Calculated properties

Task: estimate the r2SCAN+D3(BJ) result for RuO4 in C2/c (at 6 GPa).
Answer: longest distance from O to its first shell of neighbours 1.685 Å and change in volume -17.02 %

Task: estimate the DFT (PBEsol) result for PbMg3SeTe3 in Pmm2.
Answer: formation energy -0.69 eV/atom

Q: What does mBJ give for Zn2Hg3S2Te3 in Cm?
A: The computed band gap is 0.45 eV.

Task: estimate the DFT (PBEsol) result for ScCa2TaO6 in Fm-3m.
Answer: mean electron effective mass 0.53 m_e